Computed values

crystal & system & method & remark & isotropic Si-29 hyperfine coupling constant of the atom with the largest spin density, charge state +1 [MHz] \\
\hline
O vacancy near the interface of SiO$_2$-on-Si(001) (structure model 3) & 2-coordinated site (all Si) in amorphous SiO$_2$, 0.4 Å away from interface 1 & HSE06 & one site in one model; this method missed its lab check & -407.3 \\